Simulation summary

Task: estimate the r²SCAN+rVV10 result for an isolated slab with 6 metal-atom layers built from bulk ferroelectric Pca21 Hf0.5Zr0.5O2 in the (001) orientation (polar axis along c, alternating Hf/Zr layers, substitution of 2 Cl for one O, 1 per face per 26 Å² cell, face polarity labels taken from the as-cut slab) (remark: not checked against measurements; the film left that phase as it relaxed, and what it became depends on the search).
Answer: effective coordination number (ECN) in cation layer 6, counting from the positively polarised face 5.4